Computed values

Crystal	Space group	Functional	Volume [Å³ per atom]
PNbO4	Cmmm	SevenNet-l3i5 (machine-learned potential)	10.0
tin zinc oxide SnZnO2	P4mm	r²SCAN+rVV10	16.7